{"formula": "Al6NP3As2", "sg": "Pm, no. 6", "xc": "MS0", "direction-averaged hole mass mh (harmonic mean) [m0]": 0.479}
{"formula": "CdMg2GeS4", "sg": "Cm, no. 8", "xc": "r²SCAN", "remark": "doubtful: it includes the strain energy of another functional's geometry", "formation energy [eV/atom]": -1.0}
{"formula": "1T-molybdenum(IV) selenide", "case": "fixed NbSe2 cell", "xc": "r²SCAN-L", "D(E) averaged from about 0.2 eV below to about 0.2 eV above EF [states/eV per atom]": 0.540, "avg. Fermi velocity vF [10⁵ m/s]": 2.748}
{"formula": "AuNi2InSb", "sg": "P3m1", "xc": "DFT-LDA", "D(E) averaged from about 0.2 eV below to about 0.2 eV above EF [states/eV per atom]": 0.396}
{"formula": "delafossite CuLaO2", "case": "-1.5% isotropic strain within the (11-20) plane", "xc": "GGA-PBEsol", "remark": "doubtful", "direction-averaged hole mass mh (harmonic mean) [m0]": 1.877}
{"formula": "HfLiNaF6", "sg": "P312, no. 149", "xc": "r²SCAN", "theoretical smallest valence-to-conduction band gap at the same k-point [eV]": 8.563}
{"formula": "LuAl2", "sg": "P6/mmm", "xc": "HSE", "formation energy [eV/atom]": -0.5}
{"formula": "Ir2FeNb3Ti6", "sg": "Cmmm, no. 65", "xc": "GGA-PBEsol", "formation energy [eV/atom]": -0.4}
{"formula": "MgZnPb4Sn2Se4S4", "sg": "Pm", "case": "at 2 GPa", "xc": "GGA-PBEsol", "first-shell Se bond distance (max.) [angstrom]": 3.058, "ΔV/V0 [%]": -4.168}
{"formula": "InGaAlSb3", "sg": "I4mm", "xc": "HSE", "theoretical E_gap [eV]": 0.0}
{"formula": "W2Zr2S5Se3", "sg": "P3m1", "xc": "rev-vdW-DF2", "V/N [Å³ per atom]": 21}
{"formula": "ZrPtGe2", "sg": "P4/nmm", "xc": "GGA-PBEsol", "D(E) averaged from about 0.2 eV below to about 0.2 eV above EF [states/eV per atom]": 0.484}
{"formula": "Bi2CdBa2", "sg": "Cmc21, no. 36", "xc": "PET-OMat-S (machine-learned potential)", "bulk elastic modulus [GPa]": 24}
{"formula": "HfNb3O8", "sg": "Pmmm, no. 47", "case": "ε_[100] = -1%, uniaxial", "xc": "r²SCAN", "lattice parameter along the a axis [angstrom]": 2.990, "cell length b [angstrom]": 6.886, "lattice constant c [angstrom]": 6.966, "density [g/cm3]": 6.775, "mean nearest-neighbor separation [angstrom]": 2.029, "shortest Hf–neighbor distance in the first coordination shell [angstrom]": 2.050}
{"formula": "stannite ZnAg2SiSe4", "sg": "I-42m, no. 121", "case": "-1.5% isotropic strain within the (001) plane", "xc": "SevenNet-l3i5 (machine-learned potential)", "V/N [Å³ per atom]": 25}
{"formula": "Zn2AlSbO6", "sg": "R3, no. 146", "case": "fixed ScZn2SbO6 cell", "xc": "optB88-vdW", "remark": "doubtful", "direction-averaged hole mass mh (harmonic mean) [m0]": 3.069}
{"formula": "InRh7", "sg": "Fm-3m, no. 225", "xc": "GGA-PBEsol", "bulk elastic modulus [GPa]": 260}
{"formula": "TiCo5As", "sg": "P4/mmm", "xc": "PET-OMat-S (machine-learned potential)", "V/N [Å³ per atom]": 12}
{"formula": "chalcopyrite magnesium germanium diphosphide", "xc": "HSE", "theoretical smallest valence-to-conduction band gap at the same k-point [eV]": 2.125, "optical transition energy (median) [eV]": 5.130, "experiment": "MgGeP2 (sphalerite, F-43m): band gap = 2.0 eV"}
{"formula": "PtHfSe2Te2", "sg": "P-3m1, no. 164", "xc": "vdW-DF-cx", "remark": "doubtful: it includes the strain energy of another functional's geometry", "formation energy [eV/atom]": -0.6}
{"formula": "GaMnGe", "sg": "P4/nmm, no. 129", "case": "-1% isotropic strain within the (001) plane", "xc": "PBEsol+DMFT", "largest long-lived d-shell local moment in the paramagnetic state [Bohr magnetons]": 1.861, "largest instantaneous d-shell magnetic moment [Bohr magnetons]": 2.534}
{"formula": "Mn6O", "sg": "P-31m, no. 162", "xc": "CHGNet 0.3.0 (machine-learned potential)", "remark": "doubtful: it relaxed to a cell whose proportions differ from the given one's by over 8%", "V/N [Å³ per atom]": 10}
{"formula": "Hg3SnSe2Te2", "sg": "P4/mmm", "xc": "r²SCAN", "V/N [Å³ per atom]": 27}
{"formula": "Co2VTa", "sg": "P21/m, no. 11", "case": "P = 12 GPa", "xc": "r²SCAN", "V/N [Å³ per atom]": 12}